DFT results

According to HSE, the complex formed by a vacant O site and Ga incorporated on the Zr sublattice in monoclinic ZrO₂ in #14 (charge -2, spin 1/2, on the O site with 3 Zr at a mean 2.09 Å, about C1 symmetry, nucleus: Zr with 7 O at 2.04 to 2.27 Å, 3.46 Å from the atom with the most spin) (remark: hardly checked against measurements for such a metal; much of the isotropic part may be the PAW potential's error; the isotropic part is numerically unsure by about 3 MHz; the orbital term is left out, and may be large; the isotropic part lacks core polarization) has an A(⁹¹Zr) principal value (smallest in magnitude) of -9.01 MHz, an intermediate-magnitude principal value of the ⁹¹Zr hyperfine tensor of -10.9 MHz and a ⁹¹Zr principal hyperfine coupling constant of largest magnitude of -11.5 MHz.